Simulation summary

According to PW91, a (10-10) slab of L11 NiCu (5.7 Å thick film) has a near-Fermi-level density of states (DOS, window half-width ≈ 0.2 eV) of 1.044 states/eV per atom, a spin polarization P close to the Fermi level of -61.79 % and a maximum spin magnetic moment on a single atom of 0.642 μB. According to vdW-DF-C09, a (100) slab of AgIn (#12) (12.2 Å thick film) (remark: doubtful) has a near-Fermi-level density of states (DOS, window half-width ≈ 0.2 eV) of 0.324 states/eV per atom. At the GGA-PBEsol level, a (111) slab of CoAl3 (#221) (13.0 Å thick film) shows a near-Fermi-level density of states (DOS, window half-width ≈ 0.2 eV) of 0.453 states/eV per atom. According to PBEsol+SOC, a (0001) slab of ω-Zr (#191) (11.4 Å thick film) has a near-Fermi-level density of states (DOS, window half-width ≈ 0.2 eV) of 1.257 states/eV per atom. At the BLYP level, a (10-10) slab of RuNi2Si6 (#164) (10.0 Å thick film) shows a near-Fermi-level density of states (DOS, window half-width ≈ 0.2 eV) of 0.322 states/eV per atom. According to RPBE, the (11-20) surface of NiZnGaBi (P3m1) (8.1 Å film) has a near-Fermi-level density of states (DOS, window half-width ≈ 0.2 eV) of 0.474 states/eV per atom. According to LDA, WNi (#123) has a near-Fermi-level density of states (DOS, window half-width ≈ 0.2 eV) of 0.920 states/eV per atom and a Fermi velocity averaged over the Fermi surface of 4.232 10⁵ m/s. According to r²SCAN, W2MoGe2Si4 (Fmm2) has a near-Fermi-level density of states (DOS, window half-width ≈ 0.2 eV) of 0.090 states/eV per atom. At the GGA-PBEsol level, a thin (010)-oriented layer of TiPtSi2 (thickness: approx. 11 Å, indexing: ordered cell) shows a near-Fermi-level density of states (DOS, window half-width ≈ 0.2 eV) of 0.756 states/eV per atom. According to GGA-PBE, the (110) surface of HfNbC2 (P4/mmm) (6.9 Å film) has a near-Fermi-level density of states (DOS, window half-width ≈ 0.2 eV) of 0.271 states/eV per atom. At the GGA-PBE level, the (100) surface of Pt2GeSi (Pmn21) (3.6 Å film) shows a near-Fermi-level density of states (DOS, window half-width ≈ 0.2 eV) of 0.495 states/eV per atom. At the GGA-PBE level, a (001) slab of B1 InAs (14.4 Å thick film) shows a near-Fermi-level density of states (DOS, window half-width ≈ 0.2 eV) of 0.641 states/eV per atom.